Calculated properties

clean TiN(100), reaction ZnEt2 → ZnEt* + Et* (ZnEt2 = diethylzinc) at a full inhibitor layer of aniline (bound by aniline → C6H6N* + ½ H2; 4.5 per nm²), surface cell area 1.78 nm² | r2SCAN+rVV10 | Bader atomic charge of the Zn atom taking part in the reaction, at the transition state: 0.95 e | Bader atomic charge of the C atom taking part in the reaction, at the transition state: -0.42 e